DFT results

When a (100)-oriented slab of SrAu4ZnIn (thickness ≈ 7 Å, Cu substituted for the outermost Au) is calculated with HISS (remark: doubtful), the density of electronic states g(E) within roughly 0.2 eV on either side of the Fermi level is 0.267 states/eV per atom.
We ran HSE06 on the (100) face of monoclinic V5Mo7 (space group C2/m, monoclinic) (d_slab = 12.9 Å) (remark: doubtful) and found that its density of electronic states g(E) within roughly 0.2 eV on either side of the Fermi level is 0.605 states/eV per atom.
We ran PBEsol on tetragonal La2SbO2 (space group I4/mmm, tetragonal) and found that its density of electronic states g(E) within roughly 0.2 eV on either side of the Fermi level is 0.173 states/eV per atom.
When the (110) face of CrB-type YGe (d_slab = 11.8 Å) is calculated with r²SCAN, the density of electronic states g(E) within roughly 0.2 eV on either side of the Fermi level is 0.636 states/eV per atom.